| Formula | Space group | Functional | Result |
|---|---|---|---|
| LaCe<sub>2</sub>Y<sub>3</sub>S<sub>6</sub> | C2/m | r2SCAN meta-GGA | net magnetic moment μ 0.0 μB/atom |
| 1T-lithium titanium disulfide | P-3m1 | r2SCAN meta-GGA | on-site magnetic moment m_Ti 0.67 μB |
| La<sub>5</sub>Ge<sub>5</sub>Si<sub>2</sub> | C2/m | r2SCAN meta-GGA | CIELAB lightness 77; a* (CIELAB colour) -1; b* coordinate in CIELAB colour space 2; metric chroma C*<sub>ab</sub> 2 |
| InGa5Al | P4/mmm | r2SCAN meta-GGA | real part ε<sub>1</sub> of the complex permittivity for 633 nm light -49; dielectric loss factor ε″ at 633 nm wavelength 27 |
| Rb<sub>2</sub>U<sub>3</sub>TaO<sub>12</sub> | C2/m | HSE06 hybrid DFT | calculated E<sub>g</sub> 2.9 eV |
| K2Pt(CN)4I2 | P21/c | r2SCAN meta-GGA | calculated E<sub>g</sub> (direct) 1.56 eV; calculated band gap including spin-orbit coupling 1.50 eV |
| BaPdP<sub>2</sub> | Cmcm | r2SCAN meta-GGA | CIELAB lightness 71; a* (CIELAB colour) 6; b* coordinate in CIELAB colour space 13; metric chroma C*<sub>ab</sub> 14 |
| Ti<sub>4</sub>Sn<sub>2</sub>C | I4/mmm | r2SCAN meta-GGA | carbon 2p occupation number per atom 3.4; barycentre of the filled part of the C 2p band referenced to the Fermi energy -3.93 eV |
| Au<sub>2</sub>InGa<sub>2</sub> | P2<sub>1</sub>/m | r2SCAN meta-GGA | reflectivity for light of wavelength 450 nm 74 %; reflectivity for light of wavelength 550 nm 74 %; reflectivity for light of wavelength 633 nm 74 %; reflectivity for light of wavelength 650 nm 73 % |
| Cu<sub>2</sub>GeF<sub>6</sub> | P4<sub>2</sub>/mnm | r2SCAN meta-GGA | plasma energy ħω_p 0.49 eV; √⟨v_F²⟩ 1.45 ×10⁵ m/s; product of resistivity and mean free path 484 ×10⁻¹⁶ Ω m²; ħω_p,min 0.48 eV; maximum plasma frequency 0.49 eV; ρ<sub>0λ</sub> along the best axis 480 ×10⁻¹⁶ Ω m² |
| TiPt<sub>4</sub> | P4/mmm | r2SCAN meta-GGA | modulus of rigidity (G) 103 GPa; Young's modulus of elasticity 273 GPa; Poisson ratio (ν) 0.32; crystal density 18.2 g/cm^3; bulk modulus 256 GPa; A^U 0.33 |
| Bi<sub>3</sub>CoO<sub>7</sub> | Ama2 | r²SCAN+U | average Bader volume of Bi 16.2 Å³; average Bader volume of Co 7.8 Å³; average Bader volume of O 12.7 Å³ |
| CaAgAl | Pnma | r2SCAN meta-GGA | heat of formation -0.3 eV/atom |
| Co(C<sub>2</sub>H<sub>8</sub>N<sub>2</sub>)(C<sub>2</sub>O<sub>4</sub>) | P-1 | r²SCAN+rVV10 | hole effective mass at 4° from [1−11] 19 m₀; hole effective mass at 24° from [111] 40 m₀ |
| BaCoAl4 | Pmma | r2SCAN meta-GGA | compression modulus 58 GPa |
| Co<sub>2</sub>FeGa | P4/mmm | r2SCAN meta-GGA | average interband ε₂ between 800 and 2500 nm 27 |